Simulation summary

RuSi (Pm-3m), isolated [110] nanowire with a diameter of 0.78 nm, made, longitudinal transport at 300 K, one 16-atom Ru<sub>8</sub>Si<sub>8</sub> unit per period, from projections onto atom-centered spheres / r2SCAN (remark: magnetic here, unlike the bulk, perhaps spuriously) / proportion of the total ballistic conductance G<sub>bal</sub> on atoms with reduced coordination 98.0 %
diamond cubic Si (Fd-3m), Al on Si's site next to interstitial Fe, charge +1, spin 2, about Cs symmetry, nucleus: Si with 4 Si at 2.34 to 2.41 Å and 1 Fe at 2.47 Å, 2.47 Å from the atom with the most spin, mean of 2 alike / DD-PBE0 on HSE06 geometries (remark: the isotropic part lacks core polarization) / ²⁹Si isotropic hyperfine coupling constant 3.05 MHz / anisotropic ²⁹Si hyperfine constant b (A∥ = a + 2b) 1.09 MHz
product complex of the gas-phase silylation ScCp3 + SiH4 → Sc(SiH3)Cp2 + CpH, 2S+1 = 1 / ωB97X-D3(BJ) / entropy difference ΔS vs. free reactants (298 K, 1 bar) -113.4 J/(mol K) / Hirshfeld charge of the first reactant fragment 0.26 e
solution-phase process H<sub>2</sub>O<sub>2</sub> + [Al(OH)<sub>3</sub>(NH<sub>2</sub>)]⁻ → NH<sub>3</sub> + [Al(OH)<sub>3</sub>(OOH)]⁻ (solvent: water), 1 mol dm⁻³ in pure water, undissociated forms, no explicit solvent / r2SCAN-D4/SMD//B3LYP-D4 (remark: checked against only a few measurements) / change in Gibbs energy on reaction at 25 °C -73.4 kJ/mol
the transition state of the gas-phase addition Mo((CH3)3CN)2(N(CH3)2)2 + H2 → MoH((CH3)3CNH)((CH3)3CN)(N(CH3)2)2, singlet path / ωB97X-D3(BJ) / magnitude of ν<sub>imag</sub> 1578 cm⁻¹ / molybdenum–hydrogen interatomic distance for the additional bond joining the reactants 2.01 angstrom / Mo-H Mayer bond order (extra bond between the reactants) 0.24 / Hirshfeld charge of the first reactant fragment 0.10 e
the reaction Ta(CH3C(CH2)(CH3)N)(N(CH3)2)3* → Ta(N(CH3)2)3* + CH3C(CH2)(CH3)N* on Si-terminated TaSi2(10-12) / rev-vdW-DF2 (remark: the barrier may be far too high, as the path may not begin at the reactant's lowest pose) / TS Ta···N distance (bond cleavage) 2.75 angstrom / abs(ν<sub>imag</sub>) at the TS, rigid slab 147 cm⁻¹ / net charge on the adsorbate at the saddle point (Bader partitioning) -2.10 e / ΔZPE‡ (forward) -0.03 eV
pristine Ru(0001), surface Ru atom (bonded to 9 Ru, and to Pt of the adsorbate; level with the adsorbate-free surface's top heavy atom; one of 3 alike) beside reacted Pt(MeCp)Me3 (split into C2H6Pt (on Ru), C6H7 (on Ru) and CH3 (on Ru)), adsorbed at a surface density of 0.99 × 10¹⁴ per cm² / PBEsol ΔSCF on r2SCAN+rVV10 geometries (remark: its lab check passed, but had no case like this; other products may be lower) / ruthenium 3d5/2 electron binding energy below the Fermi level after calibration against a single experimental peak 279.82 eV / Ru 3d5/2 binding energy shift relative to the substrate peak -0.17 eV
gaseous Si(NCO)2, name: bis(isocyanato)silicon / CCSD(T)//ωB97X-D3(BJ) (remark: not checked against measurements) / vertical ionization energy 9.69 eV / adiabatic ionization energy 9.17 eV / electron affinity at the fixed neutral geometry 0.95 eV / electron affinity (adiabatic) 1.26 eV / vertical photodetachment energy of the anion 1.51 eV
SiH3SiH2 adsorbed on Mo(110) precovered with 5.3 Cl per nm², 1.12 nm² cell / rev-vdW-DF2 (remark: the layer rearranges into a higher form than its reference, and a lower one may exist; an adsorbate has partly split; an adsorbed state may be short-lived) / total net Bader charge summed over the adsorbate atoms -0.90 e / work function change upon adsorption, ΔΦ 0.18 eV / wavenumber of the stiffest harmonic adsorbate mode 2136 cm⁻¹
Cu<sub>2</sub>O(100) with a bridging OH density of 5.6 nm⁻², as a model of the native oxide on Cu, reaction O-H* + Ru(tmm)(CO)3 → O-Ru(CO)3(tmm·H)* (Ru(tmm)(CO)3 = tricarbonyl(trimethylenemethane)ruthenium) at a full inhibitor layer of acetylacetone (enol) (bound by Hacac + OH* → C5H7O2* + H2O; 2.8 per nm²), surface cell area 1.43 nm², p = 10 Pa / transition-state theory on optB88-vdW//r2SCAN+rVV10 (remark: not checked against measurements; a higher saddle may lie on the way; from a constrained structure, not a true saddle; the product can fall back, so it assumes a further step that takes 1 s; the true top may be higher; with estimated vibrations) / common logarithm of the net per-site reaction rate in s⁻¹ at 150 °C, competition from other reactions ignored -35.1 / common logarithm of the net per-site reaction rate in s⁻¹ at 250 °C, competition from other reactions ignored -31.1 / common logarithm of the net per-site reaction rate in s⁻¹ at 350 °C, competition from other reactions ignored -28.3
pristine (0001) facet of hexagonal-phase La<sub>2</sub>O<sub>3</sub>, N atom (in C6H18HfN3; bonded to 2 C and Hf; one of 2 alike) of the adsorbed product of the step Hf(NMe2)4 → Hf(NMe2)3* + NMe2*, adsorbed at a surface density of 0.83 × 10¹⁴ per cm² / PBEsol ΔSCF on r2SCAN+rVV10 geometries (remark: not checked against measurements; the product may have lower forms; a little less sure, as it converged slowly) / N 1s binding energy shift relative to N bonded to 2 C and one Hf in gas-phase TDMAH -1.46 eV
near-interface Si dangling bond backed by three Si, SiO<sub>2</sub> on Si(001), 0.7 Å into the Si from interface 2, total charge 0, reaction: Si• + H2 → Si-H + H / r2SCAN (remark: one path at one site in one model; the released atom ends up bonded, not free; an end point may not be fully relaxed; the same calculation in HSE06 missed its lab check) / formation energy of the initial state from the neutral dangling bond and gas-phase H<sub>2</sub> -0.01 eV / energy of the final state with respect to the neutral dangling bond plus free H<sub>2</sub> 0.09 eV / reaction energy from isolated reactants to isolated products 1.25 eV
gaseous Co(OMe), name: methoxocobalt / r2SCAN-D4//ωB97X-D3(BJ) (remark: a ground state's spin is unsure) / E<sub>elec</sub>(S = 2) − E<sub>elec</sub>(S = 1) 0.13 eV
theta-Al2O3 (C2/m), vacancy of O, charge -1, spin 1/2, on the O site with 3 Al at a mean 1.79 Å, about Cs symmetry, nucleus: O with 3 Al at 1.81 to 1.86 Å, 4.18 Å from the atom with the most spin, mean of 2 alike / DD-PBE0 on HSE06 geometries / ¹⁷O isotropic hyperfine coupling constant -37.0 MHz / ¹⁷O axial hyperfine parameter b with A∥ = a + 2b -3.53 MHz / ¹⁷O quadrupole coupling constant 2.52 MHz / atomic spin population (Voronoi partitioning) 0.029 electrons
amorphous In-Zn oxide (In:Zn = 1:1), O atom (bonded to 2 In and 1 Zn at 2.01 to 2.24 Å), defect-free, quenched sample 2 / HSE06 on r2SCAN geometries (remark: such values missed their lab check; a learned potential made the glass; the sign means little, as η is near 1) / ¹⁷O QCC (C_Q) 3.52 MHz
CoSi<sub>2</sub>(111) without adsorbates, its outer trilayer consisting of one Co plane between two Si planes, F atom (bonded to Ti; F-Ti 1.77 Å) of intact adsorbed TiF4, adsorbed at a surface density of 0.91 × 10¹⁴ per cm² / RPBE ΔSCF on r2SCAN+rVV10 geometries (remark: its lab check passed, but had no case like this) / fluorine 1s electron binding energy below the Fermi level after calibration against a single experimental peak 683.97 eV
silylated SiO<sub>2</sub> (α-cristobalite, (101) face) with 2.4 –OSi(CH₃)₃ and 2.4 residual OH per nm², F atom (bonded to C of the surface; accepting an H bond from O) of reacted F2 (split into F (on Si) and CH3F (with CH3 from the slab, with no bond to the surface)), adsorbed at a surface density of 0.61 × 10¹⁴ per cm² / r2SCAN ΔSCF on r2SCAN+rVV10 geometries (remark: not checked against measurements; one of several forms of this termination; other products may be lower) / F 1s core-electron binding energy shift (ΔCEBE) relative to F bound to F in an isolated F<sub>2</sub> molecule -5.07 eV / F 1s initial-state shift vs F bound to F in gaseous F<sub>2</sub> -3.29 eV / final-state term of the F 1s CLS (ref. F bound to F in gas-phase F<sub>2</sub>) -1.78 eV
an isolated pair of neutral He and Al atoms, lowest electronic state found, relative to the separate atoms / scalar-relativistic PBE0 (remark: not checked against measurements) / interaction energy at a separation of 2 Å 0.419 eV / interaction energy at a separation of 2.2 Å 0.237 eV / interaction energy at a separation of 2.4 Å 0.128 eV / interaction energy at a separation of 2.6 Å 0.065 eV / interaction energy at a separation of 2.8 Å 0.029 eV
near-interfacial Ge DB with three back bonds to Si in a stack of SiO<sub>2</sub> on strain-relaxed (001) Si<sub>0.75</sub>Ge<sub>0.25</sub>, 0.5 Å into the Si0.75Ge0.25 from interface 2, total charge +1, reaction: Ge-H + H in a bond of the channel → bare Ge + H2 / r2SCAN + transition-state theory with a kT/h prefactor (remark: one path at one site in one model; the same calculation in HSE06 missed its lab check) / log10 of the ZPE-corrected reverse rate constant in s⁻¹ at 125 °C 2.3 / log10 of the ZPE-corrected reverse rate constant in s⁻¹ at 400 °C 6.9
Ag-decorated Σ5(001) twist GB in fcc-Cu, on Cu sites, solute coverage 3.13 atoms/nm² / r2SCAN + Landauer transport (remark: this method missed its lab check on pure metals' clean boundaries; may not be converged) / increase in resistance-area product over the clean boundary 0.006 fΩ m² / areal resistance 0.164 fΩ m² / mean electron reflection probability 15.3 % / Landauer–Büttiker conductance per unit area 0.9372 ×10¹⁵ S/m²
amorphous In-Ga-Zn oxide (In:Ga:Zn = 1:1:2), In atom (neighbours O at 2.08, 2.09, 2.23 and 2.37 Å; H at 1.73 Å; nearest metal Zn at 2.87 Å; 1.73 Å from the defect) at an O vacancy holding two H (charge 0; as two H on metals; the missing O was bonded to 1 In and 3 Zn; nearest metals Zn at 1.8 Å, In at 2.1 Å, Zn at 2.1 Å, Zn at 2.6 Å and Zn at 3.5 Å) / HSE06 on r2SCAN geometries (remark: such values missed their lab check, which had only other elements; a learned potential made the glass) / C_Q (e²qQ/h) of ¹¹⁵In -356 MHz / EFG asymmetry parameter η 0.72
amorphous In-Zn oxide (In:Zn = 1:5), Zn atom (bonded to 4 O; 3.89 Å from the defect) at an O vacancy (charge +2; the missing O was bonded to 4 Zn; nearest metals Zn at 1.9 Å, Zn at 2.0 Å, Zn at 2.1 Å, Zn at 2.5 Å and Zn at 2.9 Å) / HSE06 on r2SCAN geometries (remark: such values missed their lab check; a learned potential made the glass) / C_Q(⁶⁷Zn) 22.8 MHz
a-InGaZnO<sub>4</sub> (cooling rate 3 K/ps), O atom (bonded to 2 In and 1 Zn; 2.77 Å from the defect) at an O vacancy (charge +2; the missing O was bonded to 2 In and 1 Ga; nearest metals In at 2.5 Å, In at 2.6 Å, Ga at 2.6 Å, Ga at 3.2 Å and Zn at 3.2 Å) / r2SCAN (remark: not checked against measurements; a learned potential made the glass; without the cell's charged background, about 0.2 eV higher per unit of positive charge; with the core hole its sign may differ) / ΔE<sub>B</sub>(O 1s, initial state) with respect to the pristine-film O average -0.05 eV / initial-state ΔBE(O 1s) vs. the same atom without the defect 0.31 eV
Ti-doped monoclinic ZrO<sub>2</sub> (P21/c) with 12.5% of cation sites substituted, stress-free, Zr<sub>28</sub>Ti<sub>4</sub>O<sub>64</sub> SQS supercell, one configuration / HSE06 on r2SCAN+rVV10 geometries (remark: not checked against measurements) / ΔE vs. Pca2_1 -63.6 meV per formula unit
AlN (wurtzite), Sc content 20.8% of cation sites, zero stress, single Al<sub>38</sub>Sc<sub>10</sub>N<sub>48</sub> SQS, monodomain state / HSE06 / piezoelectric tensor component d<sub>33</sub> 11.9 pm/V / piezoelectric tensor component d<sub>31</sub> -4.5 pm/V / piezoelectric tensor component d<sub>15</sub> -2.6 pm/V / effective thin-film piezoelectric constant d33,f, clamped in plane, along c 7.69 pm/V
pyridine adsorbed on amorphous Si3N4 with 4.3 NH2 and 4.3 NH per nm², molecular adsorbate, areal density 0.86 nm⁻² / RPA+rSE@PBEsol//r2SCAN+rVV10 (remark: not checked against measurements; one small patch, and a learned potential made the glass; the surface is metastable, as it has a lower form) / E<sub>ad</sub> (negative values indicate attraction to the surface) -0.73 eV
orthorhombic antipolar HfO<sub>2</sub> (space group No. 61, Pbca) containing aluminum on 6.25% of its cation sites and charge-balancing oxygen vacancies on 1.56% of its O sites, film constrained in plane to the (111) net of the polar phase, biaxially strained by -2%, own lowest-energy orientation, alloy modeled by one Hf<sub>30</sub>Al<sub>2</sub>O<sub>63</sub> SQS / PBEsol (remark: not checked against measurements) / shortest pseudocubic lattice parameter 4.950 angstrom / intermediate pseudocubic lattice parameter 4.980 angstrom / largest pseudocubic lattice parameter 5.156 angstrom
gas-phase dissociation In(CH2SiMe3)Cl2 → In(CH2SiMe3)Cl + Cl / r2SCAN-D4//ωB97X-D3(BJ) (remark: not checked against measurements) / bond dissociation energy at 0 K 3.85 eV
(02-21) Ni<sub>2</sub>Al<sub>3</sub> surface (P-3m1), outer planes as cut: Ni/Ni/Al/Al2 at depths of 0.0/0.1/0.8/0.9 Å, axes: 4.0 × 4.0 × 4.9 Å / optB88-vdW//rev-vdW-DF2 (remark: not checked against measurements) / E<sub>surf</sub> (at mid-range chemical potentials) 2.34 J/m^2
SiCl<sub>2</sub>F<sub>2</sub> adsorbate on Mo<sub>3</sub>Si(110), Si-terminated / r2SCAN+rVV10//rev-vdW-DF2 (remark: the same calculation in rev-vdW-DF2 missed its lab check) / adsorption energy, with more negative values meaning stronger binding -0.39 eV / formation energy relative to HF(g), SiH<sub>4</sub>(g), HCl(g) and H<sub>2</sub>(g) -4.81 eV
the gas-phase ion-pair formation e⁻ + InCl(OiPr) → In(OiPr)⁺ + Cl⁻ + e⁻ / CCSD(T)//ωB97X-D3(BJ) (remark: not checked against measurements) / thermochemical onset at 0 K 6.76 eV
dipolar dissociation (DD) channel e⁻ + CoO(OH)<sub>2</sub> → O⁻ + [Co(OH)<sub>2</sub>]⁺ + e⁻ (gas phase) / B2GP-PLYP-D3(BJ)//ωB97X-D3(BJ) (remark: not checked against measurements) / thermochemical onset at 0 K 9.66 eV